## amorphous gallium-zinc oxide (2:1 Ga:Zn), O atom (bonded to 4 Ga; to 2 Ga without the defect; 3.82 Å from the defect) at interstitial H (charge -1; as H on metal; nearest metals Ga at 1.6 Å, Ga at 1.9 Å, Ga at 2.6 Å, Zn at 2.7 Å and Zn at 3.2 Å)
LAK on r2SCAN geometries results
remark: such values missed their lab check; a learned potential made the glass; usually not the lowest form at this charge
electric quadrupole coupling constant C_Q of the O-17 nucleus: 3.16 MHz

## a-InGaZnO4 obtained at a quenching rate of 3 K ps⁻¹, O atom (bonded to 2 In, 1 Ga and 1 Zn at 1.88 to 2.51 Å), defect-free, quenched sample 5
LAK on r2SCAN geometries results
remark: such values missed their lab check; a learned potential made the glass
electric quadrupole coupling constant C_Q of the O-17 nucleus: -2.02 MHz

## amorphous InGaZnO_x (In/Ga/Zn molar ratio 3/1/2), O atom (bonded to 1 In, 1 Ga and 1 Zn; 2.98 Å from the defect) at an O vacancy (charge 0; the missing O was bonded to 1 In, 1 Ga and 2 Zn; nearest metals Ga at 1.8 Å, Zn at 1.9 Å, Zn at 2.4 Å, In at 2.5 Å and In at 3.4 Å)
HSE06 on r2SCAN geometries results
remark: such values missed their lab check; a learned potential made the glass
electric quadrupole coupling constant C_Q of the O-17 nucleus: 4.88 MHz

## amorphous InGaZnO_x (In/Ga/Zn molar ratio 2/1/2), O atom (bonded to 1 In and 3 Ga; 2.95 Å from the defect) at an O vacancy (charge 0; the missing O was bonded to 1 In, 1 Ga and 1 Zn; nearest metals Ga at 1.6 Å, Zn at 1.6 Å, In at 2.0 Å, In at 3.5 Å and Ga at 3.6 Å)
HSE06 on r2SCAN geometries results
remark: such values missed their lab check; a learned potential made the glass
electric quadrupole coupling constant C_Q of the O-17 nucleus: -2.35 MHz

## amorphous indium-gallium oxide (1:1 In:Ga), O atom (bonded to 1 In and 2 Ga; to 2 In and 2 Ga without the defect; 1.91 Å from the defect) at an O vacancy (charge +2; the missing O was bonded to 1 In and 2 Ga; nearest metals Ga at 2.3 Å, Ga at 2.3 Å, Ga at 2.6 Å, Ga at 2.8 Å and In at 3.1 Å)
HSE06 on r2SCAN geometries results
remark: such values missed their lab check; a learned potential made the glass
electric quadrupole coupling constant C_Q of the O-17 nucleus: 5.10 MHz

## amorphous InGaZnO_x (In/Ga/Zn molar ratio 1/2/1), O atom (bonded to 1 In and 2 Ga at 1.85 to 2.08 Å), defect-free, quenched sample 3
LAK on r2SCAN geometries results
remark: such values missed their lab check; a learned potential made the glass
electric quadrupole coupling constant C_Q of the O-17 nucleus: 4.45 MHz

## amorphous Ga2O3, O atom (bonded to 4 Ga; 3.29 Å from the defect) at an O vacancy holding one H (charge -1; as H on metal; the missing O was bonded to 3 Ga; nearest metals Ga at 1.8 Å, Ga at 1.9 Å, Ga at 2.4 Å, Ga at 3.3 Å and Ga at 3.6 Å)
LAK on r2SCAN geometries results
remark: such values missed their lab check; a learned potential made the glass; metals trap two of the electrons, and in HSE06 such forms are almost never as stable as charge +1; the sign means little, as η is near 1
electric quadrupole coupling constant C_Q of the O-17 nucleus: 2.65 MHz

## amorphous In-Zn oxide (In:Zn = 1:3), O atom (bonded to 2 In and 2 Zn; 3.15 Å from the defect) at interstitial H (charge +1; as a hydroxyl; nearest metals Zn at 2.3 Å, In at 2.7 Å, Zn at 2.7 Å, Zn at 2.8 Å and In at 2.8 Å)
r²SCAN results
remark: such values missed their lab check; a learned potential made the glass
electric quadrupole coupling constant C_Q of the O-17 nucleus: 3.56 MHz
ηQ: 0.30

## amorphous InGaZnO_x (In/Ga/Zn molar ratio 2/1/1), O atom (bonded to 1 In and 3 Zn; 3.12 Å from the defect) (the higher in coupling of 2 such) at interstitial H (charge -1; as H on metal; nearest metals Zn at 1.6 Å, In at 2.1 Å, Ga at 2.7 Å, Zn at 2.8 Å and In at 3.2 Å)
r²SCAN results
remark: such values missed their lab check; a learned potential made the glass; usually not the lowest form at this charge
electric quadrupole coupling constant C_Q of the O-17 nucleus: 2.01 MHz
ηQ: 0.88

## amorphous In-Ga-Zn oxide (In:Ga:Zn = 1:1:2), O atom (bonded to 2 In, 1 Ga and 1 Zn; 2.96 Å from the defect) at an O vacancy holding one H (charge +1; as H on metal; the missing O was bonded to 1 Ga and 2 Zn; nearest metals Zn at 1.7 Å, Zn at 1.8 Å, Ga at 2.6 Å, Zn at 3.1 Å and Ga at 3.2 Å)
LAK on r2SCAN geometries results
remark: such values missed their lab check; a learned potential made the glass
electric quadrupole coupling constant C_Q of the O-17 nucleus: 4.11 MHz

## amorphous gallium-zinc oxide (1:5 Ga:Zn), O atom (bonded to 1 Ga and 2 Zn; 2.95 Å from the defect) at interstitial H (charge -1; as H on metal; nearest metals Zn at 1.6 Å, Zn at 1.8 Å, Zn at 1.9 Å, Zn at 3.3 Å and Zn at 3.4 Å)
LAK on r2SCAN geometries results
remark: such values missed their lab check; a learned potential made the glass; usually not the lowest form at this charge
electric quadrupole coupling constant C_Q of the O-17 nucleus: 4.66 MHz

## amorphous gallium-zinc oxide (1:2 Ga:Zn), O atom (bonded to 1 Ga and 3 Zn; 3.34 Å from the defect) at interstitial H (charge -1; as a hydroxyl; nearest metals Zn at 2.3 Å, Zn at 2.4 Å, Ga at 2.6 Å, Ga at 2.6 Å and Ga at 2.9 Å)
r²SCAN results
remark: such values missed their lab check; a learned potential made the glass; metals trap two of the electrons, and in HSE06 such forms are almost never as stable as charge +1
electric quadrupole coupling constant C_Q of the O-17 nucleus: 1.76 MHz
ηQ: 0.41